DFT results

When the nickel iridium selenide NiIrSe4 (No. 10) is calculated with r2SCAN+rVV10, the mean atomic volume is 19.0 A^3/atom. We ran r2SCAN+U on the actinium manganese chromium oxide AcMn3Cr4O12 (No. 204) and found that its avg. spin mag. moment per Mn (own + induced) is 4 Bohr magnetons and its avg. spin mag. moment per Cr (own + induced) is 3 Bohr magnetons. When the lithium actinium bismuth oxide LiAc2BiO6 (No. 14) is calculated with r2SCAN shifted to the HSE06 gap, the direct absorption edge (α = 1 μm⁻¹) is 3.89 eV, the calculated optical absorption onset relative to Eg is 0.25 eV, the direct absorption edge (α = 10 μm⁻¹) is 4.05 eV, the absorption coefficient at 589 nm from direct transitions is 0.00 per μm and the theoretical maximum power conversion efficiency of a 0.5 μm thick solar cell from direct absorption is 0.1 %. When the titanium nickel gallium antimonide Ti2Ni2GaSb (No. 122) is calculated with r²SCAN, the average QTAIM charge of Ti is 1.42 e, the average QTAIM charge of Ni is -1.09 e, the average QTAIM charge of Ga is -0.21 e and the average QTAIM charge of Sb is -0.46 e.